Computed values

monoclinic Mo2Nb6Ta (space group C2/m, no. 12), (100) surface plane, 19.5 Å film | SevenNet-0 (machine-learned potential) | surface energy γ 2.7 J/m2